YCa2O3 in Immm, partner: Mg(0001), face: (0 1 0) | a learned potential, on a structure that it relaxed and DFT didn't | Wad on Mg(0001) (MLIP energies and geometry, not DFT-relaxed): 1.32 J/m2
Zn8Pd4Na in I4/mmm, partner: Mg(0001), face: (1 0 0) | a learned potential, on a structure that it relaxed and DFT didn't | Wad on Mg(0001) (MLIP energies and geometry, not DFT-relaxed): 1.97 J/m2 | MLIP wetting ratio with Mg(0001) (MLIP-relaxed structure, no DFT relaxation): 1.523